When Cu_3 on Cl-terminated Si(100)-(2×1), one Cl per dimer atom (most favorable adsorption geometry found, cluster unreacted with the surface) is calculated with PBEsol (remark: the same calculation in r2SCAN+rVV10 missed its lab check; an atom lies within the surface; includes the cost of raising sunken adatoms to the surface; rests on an intact structure that is metastable against reacting with the surface; the flat form isn't level), the binding energy per atom against isolated adatoms (positive if bound) is 0.30 eV and the energy to detach one atom as an isolated adatom is 0.61 eV.